Calculations on neutral antisite hafnium on the zirconium sublattice (Hf_{Zr}) (site 1 of 2) in HfZr3O8 (Pmm2, no. 25) (vs. pure elements, 24 atoms/cell) with DFT (LDA) (remark: doubtful: it includes the strain energy of another functional's geometry) yield an E_form of -0.2 eV.

Calculations on a neutral oxygen interstitial (O_{i}) in SrWO4 (C2/c, no. 15) (vs. pure elements, 24 atoms/cell) with DFT-PBEsol (remark: doubtful: it relaxed to a cell whose proportions differ from the given one's by over 8%) yield an E_form of 1.2 eV.

Calculations on a neutral O vacancy (site 1 of 4) in GeSiO4 (P21) (24-atom cell, from the pure elements) with PBE+D3(BJ) (remark: doubtful: it includes the strain energy of another functional's geometry) yield an E_form of 5.0 eV.

With SevenNet-l3i5+D3(BJ) (machine-learned potential), we obtain for a neutral vacant cadmium site (Va_{Cd}) in Cd2SnO4 (Pbam, no. 55) (vs. pure elements, 28 atoms/cell) an E_form of 4.4 eV.

Calculations on a neutral vacant oxygen site (Va_{O}) (site 2 of 2) in SiO2 (P2_13, no. 198) (Si-rich case, periodic cell with 24 atoms) with DFT-PBEsol (remark: doubtful: it includes the strain energy of another functional's geometry) yield an E_form of 0.9 eV.

Calculations on a neutral vacant indium site (Va_{In}) (site 6 of 6) in In6P5Sb (P1, no. 1) (vs. pure elements, 36 atoms/cell) with DFT (r2SCAN) (remark: doubtful: it includes the strain energy of another functional's geometry) yield an E_form of 4.2 eV.

Calculations on a neutral Al vacancy (12-fold site) in IrCuAl2 (Cmme) (32-atom cell, from the pure elements) with MACE-MPA-0 (machine-learned potential) yield an E_form of 2.0 eV.

Calculations on a neutral vacant cobalt site (Va_{Co}) in cubic Laves phase TiCo2 (Ti-rich case, periodic cell with 24 atoms) with DFT (r2SCAN) (remark: doubtful: the cells may be in different spin or electronic states, so their differences needn't come from the stated change) yield an E_form of -0.4 eV.

With DFT (LDA), we obtain for a neutral Hf vacancy (14-fold site) in Hf6NiSb2 (P31m) (27-atom cell, from the pure elements) (remark: doubtful: it includes the strain energy of another functional's geometry) an E_form of 3.3 eV.

Calculations on a neutral vacant nickel site (Va_{Ni}) in wolframite-type NiWO4 (vs. pure elements, 24 atoms/cell) with DFT-PBEsol (remark: not the ground state) yield an E_form of 2.4 eV.

With DFT-PBEsol, we obtain for neutral antisite indium on the antimony sublattice (In_{Sb}) in InAlSb2 (P-4m2, no. 115) (vs. pure elements, 32 atoms/cell) an E_form of 1.7 eV.

Calculations on neutral antisite gallium on the arsenic sublattice (Ga_{As}) in Ga2NAs (P3m1, no. 156) (vs. pure elements, 36 atoms/cell) with DFT-PBEsol yield an E_form of 0.7 eV.

Calculations on a neutral vacant platinum site (Va_{Pt}) (site 1 of 5) in Pt5S4Se6 (P1, no. 1) (vs. pure elements, 30 atoms/cell) with MS2 (remark: doubtful: it includes the strain energy of another functional's geometry) yield an E_form of 3.1 eV.

Calculations on a neutral Sn vacancy in TaSnSe4 (P-3m1) (24-atom cell, from the pure elements) with PET-OMat-S (machine-learned potential) (remark: doubtful: it includes the strain energy of another functional's geometry) yield an E_form of 2.9 eV.

With SCAN, we obtain for a neutral vacant carbon site (Va_{C}) (site 4 of 6) in PbSi5C6 (P3m1, no. 156) (vs. pure elements, 36 atoms/cell) (remark: doubtful: it includes the strain energy of another functional's geometry) an E_form of 4.3 eV.

Calculations on a neutral hafnium interstitial (Hf_{i}) in FeB-type HfSi (Pnma, no. 62) (Hf-rich case, periodic cell with 32 atoms) with SCAN (remark: doubtful: it includes the strain energy of another functional's geometry) yield an E_form of 6.5 eV.